Crystal  System  Functional  Remark  Result
HCOO adsorbed at Ir(111) with 2.5 nm⁻² of pre-adsorbed Me-amd  1.61 nm² cell, Me-amd: N,N'-dimethylacetamidinate  rev-vdW-DF2  this method missed its lab check on clean surfaces  formation energy w.r.t. H₂O(g) + CH₄(g) + H₂(g) 1.11 eV
cyclo-C(CH₂)CHCHCHCH 1,3-cyclohexadiene Rh species adsorbed on Rh(100)  chd: 1,3-cyclohexadiene  r²SCAN+rVV10//rev-vdW-DF2  the same calculation in rev-vdW-DF2 missed its lab check; an adsorbate's ring lies on the surface, and has nearly left its metal; some starts fell apart, so it may be short-lived  energy of formation from Rh(s), CH₄(g) and H₂(g) 9.65 eV
HCOO(ads) on Ru(101̄5) at a preadsorbed dmpd coverage of 1.2 nm⁻²  1.69 nm² cell, dmpd: 2,4-dimethylpentadienyl  optB88-vdW//rev-vdW-DF2  the same calculation in rev-vdW-DF2 missed its lab check on clean surfaces  formation energy w.r.t. H₂O(g) + CH₄(g) + H₂(g) -0.12 eV
interstitial O near the interface of amorphous SiO2 on amorphous InGaZnO4  1.8 Å into the amorphous InGaZnO4 from interface 1, bonded to 1 In + 1 Si + 1 Zn at charge +2, bonded to 1 In + 1 Si + 1 Zn at charge -2, Fermi level at the VBM of amorphous InGaZnO4, against O2 molecules  DFT (r2SCAN)  one site in one model; includes a wider rearrangement of the stack; the defect moves or rebonds away from this site; not converged with the cell's size; its depth differs with its charge; not checked against measurements  formation energy (q = -2) 2.66 eV